Computed values

compound; system; functional; remark; result
α-cristobalite SiO₂(101) slab with single (Q3) silanols at a coverage of 4.9 nm⁻²; "C atom (in C8H17N2Ni; bonded to 3 H and C; 1.1 Å above the adsorbate-free surface's top heavy atom) of the adsorbed product of the step O-H* + Ni(iPr-amd)2 → O-Ni(iPr-amd)* + HiPr-amd (iPr-amd = N,N'-diisopropylacetamidinato), coverage = 0.61/nm2"; r²SCAN+rVV10; the product may have lower forms; "internuclear distance of the carbon-hydrogen bond 1.09 Å; C–C bond length 1.52 Å"
fluorinated m-HfO₂(001) with 7.6 bridging F/nm²; "C atom (bonded to H, 2 C and Ru; one of 7 alike) of intact adsorbed Ru(EtCp)2, coverage = 0.95/nm2"; r²SCAN+rVV10; "one of several forms of this termination; the surface is metastable, as it has a lower form"; "internuclear distance of the carbon-hydrogen bond 1.08 Å; C–C bond length 1.43 Å; internuclear distance of the carbon-ruthenium bond 2.18 Å; perpendicular height above the outermost heavy atom of the adsorbate-free substrate 5.1 Å"